HSE06 hybrid DFT predicts that the point defect Ba_K in K8At5Br3 (space group R-3m) (Wyckoff site 6c, atomic coordinates 0, 0, 0.26) has a transition level above valence band (+1/0) of 3.85 eV and a transition level below conduction band (+1/0) of 0.16 eV. HSE06 hybrid DFT gives the point defect V_Ag in Ag2SnTeS2 (space group Imm2) a transition level above valence band (0/-1) of 0.04 eV and a transition level below conduction band (0/-1) of 0.90 eV.